With GGA-PBEsol, we obtain for an Ir dopant on a Co site (IrCo) in CoPt3 (I4/mmm) (substituted fraction x = 1/8) an energy of substitution of 0.44 eV.